DFT results

The initial uptake of MoF6 with no inhibitor on bare W(110) versus amorphous Si$_{3}$N$_{4}$ with surface densities of 4.3 nm⁻² NH$_{2}$ and 4.3 nm⁻² NH (precursor supplied at 10 Pa) was studied in transition-state theory on optB88-vdW//r²SCAN+rVV10 (no better than guessing on published processes) (remark: r2SCAN+rVV10 missed its lab check on sticking probabilities; first steps on ideal surfaces, not a film's selectivity; one patch of a glass that a learned potential made; the slab has a lower form; this approach missed its lab check on selectivity; uptake on W(110) may be too high), where its lg of the substrate-to-substrate uptake rate ratio, W(110) divided by Si$_{3}$N$_{4}$, T = 250 °C equals 0.5 and its lg of the substrate-to-substrate uptake rate ratio, W(110) divided by Si$_{3}$N$_{4}$, T = 400 °C equals 1.8.